{"formula": "interstitial C near the interface of SiO2 with the ±c faces of 4H-SiC", "case": "4.5 Å deep in a-SiO2 on C-face 4H-SiC (000-1), interface 2, bonded to 1 O and 1 Si in charge state +2, to 1 O and 2 Si in charge state -2", "xc": "r²SCAN", "remark": "one site in one model; one charge is only metastable; includes a wider rearrangement of the stack; not converged with the cell's size; the same calculation in HSE06 missed its lab check", "ε(+2/+1) − E_VBM, 4H-SiC [eV]": -0.55}
{"formula": "gaseous Pt(CO)3(PH3)", "case": "name: tricarbonyl(phosphine)platinum", "xc": "binary-encounter-Bethe (BEB) theory on G0W0 levels//ωB97X-D3(BJ)", "remark": "not checked against measurements", "electron-impact TICS at 10 eV [Å²]": 0.638, "electron-impact TICS at 12 eV [Å²]": 1.70, "electron-impact TICS at 15 eV [Å²]": 3.44, "electron-impact TICS at 20 eV [Å²]": 7.58, "electron-impact TICS at 30 eV [Å²]": 14.0, "electron-impact TICS at 50 eV [Å²]": 19.3}
{"formula": "reaction SiH2Cl2* → SiH2Cl* + Cl* on Si-terminated CoSi2(111) precovered with 0.7 iPr-dad per nm²", "case": "1.49 nm² cell, iPr-dad: 1,4-diisopropyl-1,4-diazabutadiene", "xc": "optB88-vdW//rev-vdW-DF2", "remark": "the same calculation in rev-vdW-DF2 missed its lab check on clean surfaces' barriers; the clean surface was searched harder than the layer; the clean surface's cell may differ in width; it binds differently on the clean surface", "transition-state destabilization relative to the clean surface, both energies referenced to the gas (positive = less stable) [eV]": -0.32}
{"formula": "hydroxylated (-111) surface of monoclinic HfO2 with 2.3 terminal and 2.3 bridging OH groups per nm²", "case": "C atom (bonded to O and Co; one of 6 alike) of intact adsorbed dicobalt hexacarbonyl tert-butylacetylene, at a coverage of 0.76/nm²", "xc": "HSE06 ΔSCF on r2SCAN+rVV10 geometries", "remark": "not checked against measurements; less sure, as electrons probably drifted into a level that the hole pulls down", "core-level C 1s binding-energy shift (relative to C bonded to O and Co in gaseous CCTBA, a mean over 6 such atoms) [eV]": -0.04}
{"formula": "fluorinated α-Al2O3(0001), with 10.2 F per nm²", "case": "reaction Al* + F* + Si(CH3)3(OCH3)(g) → Al(OCH3)* + SiF(CH3)3(g) at a top Al atom (originally bonded to 3 F and 3 O), in a rebuilt form of the surface, 1.37 nm² cell", "xc": "ωB97M-V//r2SCAN+rVV10", "remark": "not checked against measurements; the surface has many rebuilt forms, and lower ones may exist", "reaction energy for uptake of the ligand [eV]": -1.09}
{"formula": "first transition state in the aqueous oxidation of the Si-Si bond of SiH-Si at a corner of a ten-atom cage cut from silicon and capped with H, as on a (111) face (a cluster model of silicon) by peracetic acid with HF", "case": "3 further explicit waters, etchant at 1 mol/L, its parts already together, multistep oxidation; at this point: Si-O forms and H transfer", "xc": "B3LYP-D4/C-PCM", "distance between the central Si and the leaving Si [angstrom]": 2.346, "imag. freq. (abs. value) [cm^-1]": 161, "Si···O distance for the bond being formed [angstrom]": 2.014, "angle of the bond being formed to the leaving-group bond [deg]": 93}
{"formula": "amorphous In-Ga mixed oxide with a molar In-to-Ga ratio of 1:1", "case": "O atom (bonded to 2 In and 2 Ga at 1.82 to 2.20 Å), sample 8, generated by quenching, no defect introduced", "xc": "r²SCAN", "remark": "such values missed their lab check; a learned potential made the glass", "¹⁷O quadrupolar coupling constant C_Q [MHz]": -2.11, "electric field gradient asymmetry parameter": 0.88}
{"formula": "diamond cubic Si", "case": "(S_{Si}–Te_{Si}) defect complex, charge +1, spin 1/2, about Cs symmetry, nucleus: Te with 3 Si at 2.56 to 2.57 Å, part of the defect, 4.04 Å from the atom with the most spin", "xc": "PBEsol on HSE06 geometries", "remark": "probably depends on the cell's size; sensitive to the k-mesh", "integrated spin magnetization in the atom's Voronoi volume [electrons]": 0.014}
{"formula": "CHNH2 adsorbed on Al-terminated D023-ZrAl3(110)", "xc": "RPBE//rev-vdW-DF2", "remark": "the same calculation in rev-vdW-DF2 missed its lab check", "formation energy relative to CH4(g), NH3(g) and H2(g) [eV]": 1.95}
{"formula": "the reaction SiH2Cl2* → SiHCl2* + H* on Si-terminated C54-TiSi2(111) precovered with 5.9 I per nm²", "case": "1.36 nm² cell", "xc": "optB88-vdW//rev-vdW-DF2", "remark": "not checked against measurements; the surface itself rearranges; the layer rearranges into a lower form than its reference; an adsorbed state may be short-lived; the layer has a lower arrangement that the search missed", "energy of reaction with all species adsorbed separately [eV]": 0.34}
{"formula": "clean InP(110)", "case": "etch step CH3F(g) → CH3 (on 1 P) + F (on 1 In) (CH3F breaking its C-F bond), simulation cell with a 1.47 nm² cross-section parallel to the surface", "xc": "transition-state theory on RPBE//r2SCAN+rVV10", "remark": "not checked against measurements", "log10 of the reaction rate per free site (s⁻¹) from the gas at 1 Torr and 25 °C": -12.8, "log10 of the reaction rate per free site (s⁻¹) from the gas at 1 Torr and 250 °C": -6.5, "log10 of the reaction rate per free site (s⁻¹) from the gas at 1 Torr and 600 °C": -2.9}
{"formula": "ZnF2(110) slab", "case": "ligand transfer F* + AlCl3 → Cl* + AlFCl2, which hands Cl to a top Zn atom (originally bonded to 5 F), simulation cell with a 1.65 nm² cross-section parallel to the surface", "xc": "rev-vdW-DF2//r2SCAN+rVV10", "remark": "r2SCAN+rVV10 missed its lab check on barriers; no saddle was found", "activation energy from the adsorbed state [eV]": 1.86}